## (10-11)-oriented Co₆Nb₂Ta₅ surface (space group R-3m), thickness t = 8.4 Å
DFT-HSE06 results
work function φ: 4.14 eV

## Zn₂Cd₄S₅Te (space group P3m1)
DFT-HSE06 results
computed largest spacing between adjacent energy levels near the Fermi level: 1.197 eV
computed E_LUMO − E_HOMO: 1.197 eV